Calculated properties

arsenic(III) selenide (C2/m), O at the Se position, Wyckoff letter i, multiplicity 4, bonded to 3 As, mean bond length 2.64 Å | r2SCAN+rVV10 | O–As nearest-neighbour bond length for charge 0 1.72 Å | O dopant offset from the lattice site at q = 0 0.69 Å | O–As nearest-neighbour bond length for charge -2 1.70 Å | O dopant offset from the lattice site at q = -2 0.64 Å